First-principles data

compound & space group & theory & mean bond length between the P site and its 6 nearest neighbours [Å] \\
\hline
Bi$_8$TeSe$_3$P$_2$ & Pm, No. 6 & r2SCAN+D3(BJ) & 2.921 \\
Sn$_2$PTeSe$_3$ & C2, No. 5 & DFT-r2SCAN & 2.818 \\